Crystal; Symmetry; Theory; Plasma frequency [eV]; rms electron group velocity at E_F [×10⁵ m/s]; ρ_0λ product [×10⁻¹⁶ Ω m²]; Minimum plasma frequency [eV]; Largest principal value of ω_p [eV]; Product of resistivity and electron mean free path along the most favourable axis [×10⁻¹⁶ Ω m²]
YPt₂In₃; No. 191; r2SCAN meta-GGA; 5.53; 8.12; 14.2; 5.42; 5.74; 14.2
Rb₃Na₂MgF₉; No. 164; r2SCAN meta-GGA; 0.81; 0.65; 55.7; 0.15; 0.99; 37.8
ordered In₀.₅Ga₀.₅; No. 12; r2SCAN meta-GGA; 8.92; 13.3; 8.62; 8.37; 9.54; 7.86
ScPt₅Ge; No. 123; r2SCAN meta-GGA; 4.37; 6.21; 18.4; 3.69; 4.68; 15.8
ScAg₅Zn₂; No. 38; r2SCAN meta-GGA; 4.03; 4.00; 13.1; 3.97; 4.09; 12.1
Cu3Ni3S8; R-3m; r2SCAN meta-GGA; 2.78; 3.02; 21.0; 2.55; 2.89; 19.3
Mg6Rh5In; Immm; r2SCAN meta-GGA; 4.19; 6.65; 20.2; 3.78; 4.58; 17.6
Y2Cu4GaGe3; P-4m2; r2SCAN meta-GGA; 4.98; 7.12; 14.7; 4.24; 5.31; 13.0
Ta3Nb4Sn; P4/mmm; r2SCAN meta-GGA; 4.56; 4.00; 10.0; 4.43; 4.82; 9.32
Mg₄HfPd₁₅; No. 123; r2SCAN meta-GGA; 4.39; 3.81; 12.2; 3.80; 4.66; 10.8
Y₂Ni₃Ge₄; No. 64; r2SCAN meta-GGA; 3.19; 3.52; 18.5; 3.13; 3.26; 17.2
YMg2CBi; P4/mmm; r2SCAN meta-GGA; 2.11; 6.26; 71.9; 1.62; 2.32; 61.6
LaPdZn₂; No. 63; r2SCAN meta-GGA; 4.01; 5.23; 16.8; 3.10; 4.74; 12.5
Zr₂NiAl₃; No. 166; r2SCAN meta-GGA; 1.98; 3.21; 42.9; 1.71; 2.10; 38.7
Au₃Zn₂Ga₂; No. 12; r2SCAN meta-GGA; 7.29; 11.1; 10.7; 6.60; 7.94; 9.32
CoGaSn; No. 139; r2SCAN meta-GGA; 4.04; 5.49; 17.5; 2.87; 4.51; 14.2